Simulation summary

formula & symmetry & system & method & strain normal to the (0001) plane [%] \\
\hline
rhombohedral GeSi$_7$ & R3m & (0001) biaxial strain, ε = -1% & DFT (LDA) & 0.444 \\
trigonal Mo$_3$WS$_6$Se$_2$ & P3m1 & (0001) biaxial strain, ε = +4.5% & PBE+D3(BJ) & -1.602 \\
trigonal magnesium zinc sulfide (MgZn$_3$S$_4$) & P3m1 & (0001) biaxial strain, ε = +3% & DFT (PBEsol) & -2.036 \\
MnCoP & P-62m & -1.2% biaxial strain in the (0001) plane & DFT (PBE) & 1.070 \\